Computed values

| Compound | Space group | Case | Method | Remark | Result |
|---|---|---|---|---|---|
| K2I3Cl | P-1, triclinic | - | MS0 | doubtful | direction-averaged hole mass m_h (harmonic mean) 0.693 m_e |
| SnGaNaO4 | I-4, tetragonal | - | MACE-MPA-0 (machine-learned potential) | - | heat of formation -1.8 eV/atom |
| Pd5ScSb | P4/mmm, tetragonal | - | r2SCAN+D3(BJ) | - | D(E) averaged from about 0.2 eV below to about 0.2 eV above E_F 0.205 states/eV per atom |
| Co2YGe2 | I4/mmm, tetragonal | (001) plane strained biaxially by +1.5% | DFT-HSE06 | - | D(E) averaged from about 0.2 eV below to about 0.2 eV above E_F 0.245 states/eV per atom; energy difference ΔE with respect to the unstrained lattice 5.872 meV/atom; mean in-plane stress (negative in compression) 4.049 GPa |
| Zn3RhZr3Ge2 | P-62m, hexagonal | - | r2SCAN+SOC | - | D(E) averaged from about 0.2 eV below to about 0.2 eV above E_F 0.290 states/eV per atom |
| Rh3As2 | P-4m2, tetragonal | - | optPBE-vdW | - | calculated energy band gap 0.0 eV |
| Ru3Nb2Y | P4/mmm, tetragonal | - | DFT-PBEsol | - | stiffness matrix element C33 200.8 GPa; stiffness matrix element C44 57.29 GPa; isotropically averaged Drude plasma energy 3.887 eV; unscreened plasma energy in the basal plane 3.847 eV; Drude plasma energy ħω_p along the c axis 3.966 eV; ρ × λ (directional average) 11.78 10⁻¹⁶ Ω m² |
| Al2GaCo | Cmcm, orthorhombic | - | DFT-r2SCAN | - | D(E) averaged from about 0.2 eV below to about 0.2 eV above E_F 0.364 states/eV per atom |